## cubic BePd6Ca2 [#225]
DFT-r2SCAN results
twice the first moment of the Eliashberg function α²F(ω): 71.6 meV²
logarithmic average phonon frequency ω_log in r2SCAN, including any spin-orbit correction: 14.0 meV

## C49-TiSi2
DFT-r2SCAN results
twice the first moment of the Eliashberg function α²F(ω): 268 meV²
logarithmic average phonon frequency ω_log in r2SCAN, including any spin-orbit correction: 32.2 meV

## cubic perovskite NbBaO3 [#221]
DFT-r2SCAN results
twice the first moment of the Eliashberg function α²F(ω): 474 meV²
logarithmic average phonon frequency ω_log in r2SCAN, including any spin-orbit correction: 38.2 meV

## tetragonal GaZr [#141]
DFT-r2SCAN results
twice the first moment of the Eliashberg function α²F(ω): 92.7 meV²
logarithmic average phonon frequency ω_log in r2SCAN, including any spin-orbit correction: 17.1 meV